Simulation summary

Pd3NiSb8 (R-3) / PBEsol (remark: without LO-TO splitting) / highest optical phonon frequency at Γ 218 cm⁻¹